Simulation summary

We ran transition-state theory on optB88-vdW//r2SCAN+rVV10 on the reaction O-[C3H9Si]* + MoO2Cl2 → O-MoOCl2(O[C3H9Si])* at a full inhibitor layer of (dimethylamino)trimethylsilane (bound by SiMe3(NMe2) + H* → SiC3H9* + C2H7N; 3.4 per nm²), less one molecule per cell, on dimerized Si(100)-(2×1) slab bearing one OH per dimer along one side of the row and one H per dimer along the other (1.18 nm² cell, gas at 10 Pa) (remark: not checked against measurements; with estimated vibrations) and found that its log10 of the rate constant from the adsorbed state in s⁻¹ at 400 °C is 1.5.
When brookite TiO2 with 1 Al for Ti and 1 F for O in 8 formula units (lowest arrangement found, stress-free, space group P1) is calculated with HSE06 on r2SCAN+rVV10 geometries (remark: not checked against measurements; the brookite cell's phonons weren't tested), the calculated band-gap energy is 4.04 eV.